| Formula | Symmetry | Case | Method | Remark | Result |
|---|---|---|---|---|---|
| MnFe₂Al₃ intermetallic | P4/mmm | - | WC | - | density of states within about 0.2 eV of the Fermi level 0.935 states/eV per atom; spin polarisation near the Fermi level -72.41 %; largest spin moment on one atom 2.118 μB |
| Cu₂LiS₂Se₂V | P2 | - | PBEsol | doubtful | static dielectric constant 7 |
| lithium rubidium mercury telluride (LiRbHgTe) | F-43m | - | PBEsol | - | volume 30 Å³/atom |
| ordered Hf₀.₅Zr₀.₅PtGa₂ | Amm2 | pressure: 12 GPa | MACE-MPA-0 (machine-learned potential) | - | volume 16 Å³/atom |
| ordered Cs₀.₅K₀.₅InO | Cm | - | MACE-MPA-0 (machine-learned potential) | - | lowest optical phonon at the zone centre (negative if imaginary) 43.10 cm⁻¹ |
| calcium gold arsenide (CaAuAs) | P6₃mc | lattice parameters set to CaAuSb values | rSCAN | doubtful | theoretical band gap 0.0 eV |
| silver fluoride (AgF) | P6₃/mmc | (0001) biaxial strain, ε = -1.2% | PET-OMat-S (machine-learned potential) | without LO-TO splitting | highest zone-center phonon 296 cm-1 |
| LiC2O2 | C2/m | - | vdW-DF3-opt1 | - | lowest optical phonon at the zone centre (negative if imaginary) 88.87 cm⁻¹ |